Calculated properties

Calculations on a neutral As vacancy in In2NAs (space group R3m) (52-atom cell, from the pure elements) with DFT-r2SCAN yield a formation energy of 0.11 eV.
With HSE06@PBE, we obtain for a (100)-oriented orthorhombic GeSiO$_{4}$ surface (space group Cmmm) (15.2-Å-thick slab) an electron affinity of 4.53 eV.